First-principles data

[transition-state theory on ωB97M-V//r2SCAN+rVV10] OH-terminated amorphous HfO₂ (6.7 OH nm⁻²), reaction [C2H3O2]* + HfCpCl3 → Cl* + [C2H3O2]Hf(C5H5)Cl2* (HfCpCl3 = trichloro(cyclopentadienyl)hafnium) at a full inhibitor layer of acetic acid (bound by AcOH + OH* → C2H3O2* + H2O; 6.7 per nm²), less one molecule per cell,, in-plane cell area 1.19 nm², pressure of the gas 10 Pa (remark: not checked against measurements; an unconfirmed saddle; one patch of a glass that a learned potential made; other bonds change too; the product can fall back, so it assumes a further step that takes 1 s; with estimated vibrations): log10 of the net rate per site in s⁻¹, ignoring competing reactions (150 °C) = -9.8, log10 of the net rate per site in s⁻¹, ignoring competing reactions (250 °C) = -9.7, log10 of the net rate per site in s⁻¹, ignoring competing reactions (350 °C) = -10.5
[transition-state theory on r2SCAN+rVV10] bare (110) face of tungsten, reaction Mo(CO)6 → Mo(CO)5* + CO* at a full inhibitor layer of 1-octanethiol (bound by OctSH → C8H17S* + ½ H2; 6.1 per nm²), in-plane cell area 1.48 nm², pressure of the gas 10 Pa (remark: not checked against measurements; from a constrained structure, not a true saddle; the final products' energy is unknown; the inhibitors move aside, over an unknown barrier; the top may be a constrained point on the way into the layer; with estimated vibrations): log10 of the net rate per site in s⁻¹, ignoring competing reactions (150 °C) = -56.3, log10 of the net rate per site in s⁻¹, ignoring competing reactions (250 °C) = -46.1, log10 of the net rate per site in s⁻¹, ignoring competing reactions (350 °C) = -39.0
[transition-state theory on rev-vdW-DF2//r2SCAN+rVV10] bare (0001) face of ruthenium, reaction C5H9O2* + H2O → tBuCOOH + OH* at a full inhibitor layer of pivalic acid (bound by tBuCOOH → C5H9O2* + ½ H2; 3.8 per nm²), in-plane cell area 1.57 nm², pressure of the gas 10 Pa (remark: r2SCAN+rVV10 missed its lab check on layers' densities and losses; the loss may only thin the layer; with estimated vibrations): log10 of the net rate per site in s⁻¹, ignoring competing reactions (150 °C) = -2.2, log10 of the net rate per site in s⁻¹, ignoring competing reactions (250 °C) = -0.5, log10 of the net rate per site in s⁻¹, ignoring competing reactions (350 °C) = 0.5, log10 of the net rate per site in s⁻¹, ignoring competing reactions (450 °C) = 0.9
[transition-state theory on optB88-vdW//r2SCAN+rVV10] amorphous SiO2 with 4.1 OH per nm², reaction O-[C3H9Si]* + Ir(MeCp)(chd) → O-Ir(chd)* + [C3H9Si]MeCp (Ir(MeCp)(chd) = (1,3-cyclohexadiene)(methylcyclopentadienyl)iridium) at a full inhibitor layer of (dimethylamino)trimethylsilane (bound by SiMe3(NMe2) + H* → SiC3H9* + C2H7N; 2.8 per nm²), 1.45 nm² cell, gas at 10 Pa (remark: not checked against measurements; from a constrained structure, not a true saddle; one patch of a glass that a learned potential made; the final products' energy is unknown; the slab has a lower form; with estimated vibrations): log10 of the net rate per site in s⁻¹, ignoring competing reactions (150 °C) = -45.1, log10 of the net rate per site in s⁻¹, ignoring competing reactions (250 °C) = -36.8, log10 of the net rate per site in s⁻¹, ignoring competing reactions (350 °C) = -31.2
[transition-state theory on r2SCAN+rVV10] bare TiN(100), reaction [C7H8N]* + MoCl5 → Cl* + [C7H8N]MoCl4 at a full inhibitor layer of p-toluidine (bound by toluidine → C7H8N* + ½ H2; 5.6 per nm²), 1.78 nm² cell, gas at 10 Pa (remark: not checked against measurements; from a constrained structure, not a true saddle; the adsorbed precursor is ionized, so this holds only at about one per cell; the final products' energy is unknown; with estimated vibrations): log10 of the net rate per site in s⁻¹, ignoring competing reactions (250 °C) = -67.7, log10 of the net rate per site in s⁻¹, ignoring competing reactions (400 °C) = -53.1, log10 of the net rate per site in s⁻¹, ignoring competing reactions (550 °C) = -43.8